Calculated properties

Q: What does N12-SX give for the (11-20) surface of YCuSe2 [P3m1] (6.1 Å film)?
A: The electron affinity is 3.0 eV.

Q: What does PBEsol give for indium incorporated on the calcium sublattice (In_Ca) (site 1 of 2) in NaCa₂AgBr₆ [R3] (1/6 substitution)?
A: The substitution energy is 4.4 eV.

Task: estimate the MACE-MPA-0 (machine-learned potential) result for chlorine incorporated on the tellurium sublattice (Cl_Te) (site 1 of 3) in a sheet of ordered WSe₀.₅Te₁.₅ (1/18 substitution).
Answer: substitution energy -0.1 eV

Task: estimate the r2SCAN result for BaPtAl₂(11-20) [R3m] (film thickness 4.4 Å).
Answer: mean distance to the nearest neighbour 2.713 Å, distance between the film's outermost nuclei 3.087 Å and shortest distance between two atoms 2.491 Å